DFT results

Task: estimate the HSE06@PBE result for monoclinic Al₄AsPSb₂ [Pm] (Pm atomic arrangement with 46% mixed pairs).
Answer: calculated electronic band gap 1.3 eV

Q: What does SCAN give for monoclinic Ga₂AlP₃ [Cc]?
A: The calculated electronic band gap is 1.9 eV.

Q: What does DFT (PBEsol) give for an ultrathin sheet of Sn₂SSe (lattice fixed to that of Ge₂SSe)?
A: The calculated electronic band gap is 1.0 eV.

Q: What does DFT-LDA give for a sheet of GaP (on the lattice of GaAs)?
A: The calculated electronic band gap is 0.3 eV.